Calculated properties

Calculations on full-Heusler TiFe₂Sn ((001)-plane biaxial strain: -1.5%, cell clamped out of plane) with GGA-PBEsol yield a mean NN distance of 2.554 Å, a minimum first-shell coordination distance d_min of Sn of 2.554 Å and a maximum first-shell bond length around tin of 2.554 Å. With GGA-PBEsol, we obtain for CaTl2Si2 in P4mm (on the lattice of CaIn2Si2) a mean NN distance of 2.801 Å and a ⟨d_NN⟩ (Tl site, 10-fold coordination) of 3.033 Å. With GGA-PBEsol, we obtain for monoclinic KLaC₂O₆ in Cm ((001)-plane biaxial strain: +3%, cell clamped out of plane) a mean NN distance of 1.548 Å, a minimum first-shell coordination distance d_min of C of 1.252 Å and a maximum first-shell bond length around carbon of 1.322 Å. Calculations on trigonal Pd₃AgAuIn in P3m1 (at the lattice parameters of Pd₃AgCuIn) with GGA-PBEsol yield a mean NN distance of 2.683 Å and a ⟨d_NN⟩ (Au site, 14-fold coordination) of 2.881 Å. Calculations on cubic ordered Ge₂.₅Si₀.₅N₄ in F4̄3m ((001)-plane biaxial strain: -3%, cell clamped out of plane) with GGA-PBE yield a mean NN distance of 1.856 Å, a minimum first-shell coordination distance d_min of Ge of 1.853 Å and a maximum first-shell bond length around germanium of 2.021 Å. With GGA-PBE, we obtain for tetragonal VMoC₂ in P4/mmm ((110)-plane biaxial strain: +2.25%, cell clamped out of plane) a mean NN distance of 2.140 Å, a minimum first-shell coordination distance d_min of C of 2.140 Å and a maximum first-shell bond length around carbon of 2.188 Å. With GGA-PBEsol, we obtain for rhombohedral YSc₃GaN₅ in R3m (at the lattice parameters of YSc₃InN₅) a mean NN distance of 2.275 Å and a ⟨d_NN⟩ (Ga site, 6-fold coordination) of 2.231 Å. Calculations on monoclinic NaHS in P2₁/m ([001]–[010] shear strain: +5.4%) with GGA-PBEsol yield a mean NN distance of 1.764 Å, a minimum first-shell coordination distance d_min of S of 1.366 Å and a maximum first-shell bond length around sulfur of 1.366 Å. With GGA-PBE, we obtain for orthorhombic MoCo₂Ni in Pmm2 (at the lattice parameters of MnCo₂Ni) a mean NN distance of 2.421 Å and a ⟨d_NN⟩ (Mo site, 12-fold coordination) of 2.529 Å. With GGA-PBEsol, we obtain for rhombohedral LaYGa₂O₆ in R32 (at the lattice parameters of LaYAl₂O₆) a mean NN distance of 1.980 Å and a ⟨d_NN⟩ (Ga site, 6-fold coordination) of 1.913 Å. With GGA-PBEsol, we obtain for monoclinic ordered CuInS₁.₅Se₀.₅ in C2 (under uniaxial strain of +1% in the [010] direction, other dimensions fixed) a mean NN distance of 2.353 Å, a minimum first-shell coordination distance d_min of In of 2.500 Å and a maximum first-shell bond length around indium of 2.597 Å. With GGA-PBEsol, we obtain for BaCo2As2 in I4/mmm (on the lattice of SrCo2As2) a mean NN distance of 2.474 Å and a ⟨d_NN⟩ (Ba site, 22-fold coordination) of 3.520 Å. Calculations on tetragonal Pd₃Ni₃Mn₂N₂ in P4mm (under uniaxial strain of +1.6% in the [001] direction, other dimensions fixed) with GGA-PBE yield a mean NN distance of 2.114 Å, a minimum first-shell coordination distance d_min of N of 1.853 Å and a maximum first-shell bond length around nitrogen of 2.239 Å. With GGA-PBE, we obtain for orthorhombic CsAuCuCl₃ in Ama2 (under uniaxial strain of +1.6% in the [100] direction, other dimensions fixed) a mean NN distance of 2.550 Å, a minimum first-shell coordination distance d_min of Cu of 2.261 Å and a maximum first-shell bond length around copper of 2.261 Å. Calculations on Mn3Cu3ZnAl5 in P4mm (+1.6% uniaxial strain along [100], other dimensions held) with GGA-PBEsol yield a mean NN distance of 2.567 Å, a minimum first-shell coordination distance d_min of Mn of 2.555 Å and a maximum first-shell bond length around manganese of 2.819 Å. With GGA-PBEsol, we obtain for stannite-type Cu₂CoSnSe₄ ((110)-plane biaxial strain: +2.4%, cell clamped out of plane) a mean NN distance of 2.410 Å, a minimum first-shell coordination distance d_min of Sn of 2.657 Å and a maximum first-shell bond length around tin of 2.675 Å. Calculations on monoclinic MnCoSb₂As₂ in Pm ([010]–[001] shear strain: +1.8%) with GGA-PBE yield a mean NN distance of 2.440 Å, a minimum first-shell coordination distance d_min of Co of 2.359 Å and a maximum first-shell bond length around cobalt of 2.585 Å. Calculations on trigonal SnCd₂SeTe₂ in P3̄m1 (at the lattice parameters of SnGe₂SeTe₂) with r²SCAN yield a mean NN distance of 2.960 Å and a ⟨d_NN⟩ (Cd site, 6-fold coordination) of 2.947 Å. Calculations on a free-standing 2D crystal of Sb (under an in-plane biaxial strain of +1%) with GGA-PBEsol yield a mean NN distance of 2.823 Å, a separation of the outermost nuclei along the surface normal of 2.793 Å, a minimum first-shell coordination distance d_min of Sb of 2.823 Å and a maximum first-shell bond length around antimony of 2.928 Å. Calculations on orthorhombic FeCoPtNi in Pmmm ([010]–[100] shear strain: +1.5%) with GGA-PBEsol yield a mean NN distance of 2.529 Å, a minimum first-shell coordination distance d_min of Pt of 2.529 Å and a maximum first-shell bond length around platinum of 2.586 Å. With r²SCAN, we obtain for In2PAs in Pmn21 (+0.75% shear strain between [010] and [001]) a mean NN distance of 2.579 Å, a minimum first-shell coordination distance d_min of In of 2.556 Å and a maximum first-shell bond length around indium of 2.641 Å. With LDA, we obtain for monoclinic Y₂HfSiO₇ in Cm (under uniaxial strain of +1% in the [001] direction, other dimensions fixed) a mean NN distance of 1.843 Å, a minimum first-shell coordination distance d_min of Si of 1.632 Å and a maximum first-shell bond length around silicon of 1.672 Å. Calculations on trigonal ordered AlSe₀.₅S₀.₅ in P3̄m1 (at the lattice parameters of Ga₂SeS) with PBE+D3(BJ) yield a mean NN distance of 2.392 Å and a ⟨d_NN⟩ (Al site, 4-fold coordination) of 2.433 Å. With r²SCAN, we obtain for a free-standing 2D crystal of IrO₂ (under an in-plane biaxial strain of +0.5%) a mean NN distance of 2.024 Å, a separation of the outermost nuclei along the surface normal of 1.789 Å, a minimum first-shell coordination distance d_min of O of 2.024 Å and a maximum first-shell bond length around oxygen of 2.024 Å. With GGA-PBEsol, we obtain for tetragonal Mo₃Nb₃CN₅ in P4mm (at the lattice parameters of Ta₃Nb₃CN₅) a mean NN distance of 2.180 Å and a ⟨d_NN⟩ (Mo site, 6-fold coordination) of 2.200 Å. Calculations on monoclinic MgGeO₃ in C2/m ((001)-plane biaxial strain: +2%, cell clamped out of plane) with GGA-PBEsol yield a mean NN distance of 1.816 Å, a minimum first-shell coordination distance d_min of Mg of 2.028 Å and a maximum first-shell bond length around magnesium of 2.203 Å. With GGA-PBEsol, we obtain for monoclinic ordered PtTiGe₀.₅Si₁.₅ in Pm (at the lattice parameters of Pt₂Ni₂GeSi₃) a mean NN distance of 2.421 Å and a ⟨d_NN⟩ (Ti site, 10-fold coordination) of 2.595 Å. With r²SCAN, we obtain for cubic SrAl₂ in Fd3̄m (at the lattice parameters of BaAl₂) a mean NN distance of 3.182 Å and a ⟨d_NN⟩ (Sr site, 16-fold coordination) of 3.568 Å. Calculations on rhombohedral GeScSbTe₄ in R3m ((0001)-plane biaxial strain: +1.6%, cell clamped out of plane) with rev-vdW-DF2 yield a mean NN distance of 2.932 Å, a minimum first-shell coordination distance d_min of Te of 2.856 Å and a maximum first-shell bond length around tellurium of 3.316 Å. With LDA, we obtain for LiSi2N3 in Cmc21 (+3.38% shear strain between [100] and [001]) a mean NN distance of 1.761 Å, a minimum first-shell coordination distance d_min of Li of 2.028 Å and a maximum first-shell bond length around lithium of 2.182 Å. Calculations on cubic CsPbBr3 in Pm-3m (+1.5% shear strain between [001] and [110]) with GGA-PBE yield a mean NN distance of 3.250 Å, a minimum first-shell coordination distance d_min of Cs of 4.228 Å and a maximum first-shell bond length around cesium of 4.273 Å. Calculations on Pb2Si3C3Sn2 in R3m (on the lattice of Ge2Si3C3Sn2) with GGA-PBEsol yield a mean NN distance of 2.148 Å and a mean radius of the first coordination shell around the lead site of 2.763 Å.